First-principles data

Q: What does r²SCAN+rVV10 give for MoS2/GeH bilayer?
A: The binding energy E_b is 10.0 meV/Å^2, the interlayer separation is 2.67 angstrom and the interface dipole Δ is 0.00944 eV.

Q: What does r²SCAN+rVV10 give for CdI2 on PtTeSe?
A: The binding energy E_b is 11.5 meV/Å^2, the interlayer separation is 3.63 angstrom and the interface dipole Δ is -0.161 eV.

Q: What does r²SCAN+rVV10 give for GeS/MoSi2N4 bilayer?
A: The binding energy E_b is 19.2 meV/Å^2, the interlayer separation is 3.35 angstrom and the interface dipole Δ is 0.141 eV.

Q: What does r²SCAN+rVV10 give for InSe/PtTeSe bilayer?
A: The binding energy E_b is 13.4 meV/Å^2, the interlayer separation is 3.41 angstrom and the interface dipole Δ is -0.0961 eV.

Q: What does r²SCAN+rVV10 give for phosphorene/WSTe bilayer?
A: The binding energy E_b is 18.8 meV/Å^2, the interlayer separation is 3.72 angstrom and the interface dipole Δ is 0.152 eV.

Q: What does r²SCAN+rVV10 give for SnSb2Te4 on WS2?
A: The binding energy E_b is 15.9 meV/Å^2, the interlayer separation is 3.52 angstrom and the interface dipole Δ is -0.0650 eV.

Q: What does r²SCAN+rVV10 give for InOBr/GeS bilayer?
A: The binding energy E_b is 12.1 meV/Å^2, the interlayer separation is 3.34 angstrom and the interface dipole Δ is -0.0718 eV.

Task: estimate the r²SCAN+rVV10 result for PtS2 on WS2.
Answer: binding energy E_b 16.2 meV/Å^2, interlayer separation 3.41 angstrom and interface dipole Δ 0.0348 eV

Task: estimate the r²SCAN+rVV10 result for PtSeTe on BiITe.
Answer: binding energy E_b 13.0 meV/Å^2, interlayer separation 3.75 angstrom and interface dipole Δ -0.0405 eV

Q: What does r²SCAN+rVV10 give for MoxW1−xSe2 (x = 0.75)/WSTe bilayer?
A: The binding energy E_b is 18.3 meV/Å^2, the interlayer separation is 3.73 angstrom and the interface dipole Δ is 0.136 eV.

Task: estimate the r²SCAN+rVV10 result for phosphorene/HfS3 bilayer.
Answer: binding energy E_b 17.4 meV/Å^2, interlayer separation 3.45 angstrom and interface dipole Δ 0.0957 eV

Task: estimate the r²SCAN+rVV10 result for MgCl2/WSeTe bilayer.
Answer: binding energy E_b 11.8 meV/Å^2, interlayer separation 3.69 angstrom and interface dipole Δ -0.112 eV

Task: estimate the r²SCAN+rVV10 result for HfSSe on PtSeTe (remark: unreliable, as it has next to no gap).
Answer: binding energy E_b 14.5 meV/Å^2, interlayer separation 3.63 angstrom and interface dipole Δ 0.158 eV

Q: What does r²SCAN+rVV10 give for CdBr2/WTeSe bilayer?
A: The binding energy E_b is 12.7 meV/Å^2, the interlayer separation is 3.53 angstrom and the interface dipole Δ is -0.0398 eV.

Task: estimate the r²SCAN+rVV10 result for MoSe2 on GeSe.
Answer: binding energy E_b 20.3 meV/Å^2, interlayer separation 3.34 angstrom and interface dipole Δ 0.0183 eV

Task: estimate the r²SCAN+rVV10 result for HfSe3 on WSeTe (remark: unreliable, as it has next to no gap).
Answer: binding energy E_b 17.3 meV/Å^2, interlayer separation 3.74 angstrom and interface dipole Δ 0.0862 eV

Q: What does r²SCAN+rVV10 give for SnSe2 on PdSe2?
A: The binding energy E_b is 13.9 meV/Å^2, the interlayer separation is 3.27 angstrom and the interface dipole Δ is 0.0662 eV.

Q: What does r²SCAN+rVV10 give for Bi2Se3/GaS bilayer?
A: The binding energy E_b is 12.8 meV/Å^2, the interlayer separation is 3.41 angstrom and the interface dipole Δ is 0.0586 eV.

Task: estimate the r²SCAN+rVV10 result for PtSeS/ZrS2 bilayer.
Answer: binding energy E_b 14.4 meV/Å^2, interlayer separation 3.25 angstrom and interface dipole Δ -0.0222 eV

Task: estimate the r²SCAN+rVV10 result for MoSe2/SnSb2Te4 bilayer.
Answer: binding energy E_b 15.8 meV/Å^2, interlayer separation 3.58 angstrom and interface dipole Δ 0.0380 eV

Q: What does r²SCAN+rVV10 give for MgCl2/Sb2Te3 bilayer?
A: The binding energy E_b is 10.1 meV/Å^2, the interlayer separation is 3.67 angstrom and the interface dipole Δ is -0.0871 eV.

Q: What does r²SCAN+rVV10 give for HfS2 on Bi2Se3?
A: The binding energy E_b is 13.5 meV/Å^2, the interlayer separation is 3.32 angstrom and the interface dipole Δ is 0.0413 eV.

Q: What does r²SCAN+rVV10 give for PtSSe on PbI2?
A: The binding energy E_b is 10.6 meV/Å^2, the interlayer separation is 3.68 angstrom and the interface dipole Δ is 0.0674 eV.

Q: What does r²SCAN+rVV10 give for MoSSe on PtSeS?
A: The binding energy E_b is 16.3 meV/Å^2, the interlayer separation is 3.42 angstrom and the interface dipole Δ is -0.145 eV.